First-principles data

Hf2N6NbSc3 in C2/m, (010) slab, 14.1 Å slab by r2SCAN+D3(BJ) => calculated band gap 0.00 eV